First-principles data

r2SCAN+rVV10 predicts that a 4-atom Co cluster on the β-Si₃N₄(10-10) surface terminated by 4.5 NH₂ and 4.5 NH per nm² (putative global minimum, unreacted with the surface) (remark: this method missed its lab check; may include a change of the surface itself; an atom lies within the surface) has an energy released per atom when isolated adatoms aggregate into the cluster (positive if exothermic) of 1.27 eV and a ΔE for detaching one adatom to infinite separation on the surface of 1.92 eV.
r2SCAN+rVV10 predicts that a 3-atom Cu cluster on hydroxylated monoclinic HfO2(-111), with 2.3 terminal OH and 2.3 bridging OH per nm² (lowest form found, unreacted with the surface) (remark: this method missed its lab check) has an energy released per atom when isolated adatoms aggregate into the cluster (positive if exothermic) of 0.94 eV and a ΔE for detaching one adatom to infinite separation on the surface of 0.89 eV.